DFT results

HSE06 predicts that Sb replacing N (SbN) in wurtzite aluminium nitride (charge +1, spin 1/2, about C3v symmetry, nucleus: Al with 4 N at 1.88 to 1.89 Å, 4.56 Å from the atom with the most spin, mean of 6 alike) has a ²⁷Al quadrupolar coupling constant of 0.93 MHz, an EFG asymmetry parameter η of 0.74 and a spin-up minus spin-down electron count in the atom's Voronoi cell of 0.002 electrons.